First-principles data

Crystal  Case  Functional  Remark  Lattice thermal conductivity at 300 K for a defect concentration of 1 × 10¹⁷ cm⁻³ [W/mK]  κ_L at 300 K with 1 × 10¹⁸ defects/cm³ [W/mK]  Lattice thermal conductivity (LTC) with 1 × 10^19 defects/cm^3 at T = 300 K [W/mK]  Lattice heat conductivity for 1 × 10²⁰ defects per cubic centimetre at 300 K [W/mK]
c-BP  Ta incorporated on the B sublattice, charge q = 0, 2S = 2  r2SCAN + T-matrix and Boltzmann transport  this method missed its lab check; leaves out scattering by the defect's spin or reorientation  466  431  293  103